Simulation summary

Al5P2AsSb2 (space group R3m, #160) by optB86b-vdW -> calculated band-gap energy 0.38 eV
WV2S2Se4 (space group Cm, #8) by PBEsol+DMFT -> largest local d moment surviving at long times in the paramagnet 0.540 μ_B, largest instantaneous d-shell moment m_inst 1.868 μ_B, quasiparticle mass renormalization 1.440
BS (space group P-3m1), on the lattice of BSe by HSE06+D3 -> calculated direct band gap 3.711 eV
CaPtGa (space group P6_3/mmc, #194) by SevenNet-l3i5 (machine-learned potential) (remark: without LO-TO splitting) -> highest-frequency Γ mode without LO–TO splitting 196 cm⁻¹
CdHg2Zn3Te6 (space group Pmm2, #25) by Stillinger-Weber (force field) -> incompressibility 47 GPa
W3TiSi8 (space group P4/mmm, #123) by PET-OMAD-S (machine-learned potential) -> formation enthalpy -0.47 eV per atom
Y2In2AlN5 (space group R-3m) by DFT-r2SCAN -> formation enthalpy -0.92 eV per atom
W6SiAs (space group Pm-3) by PET-MAD-S 1.6 (machine-learned potential) -> G_VRH 129.7 GPa, E_Hill 330.2 GPa, elastic constant C11 463.6 GPa, elastic constant C12 131.3 GPa, elastic constant C44 109.9 GPa, isotropic Poisson ratio (VRH) 0.273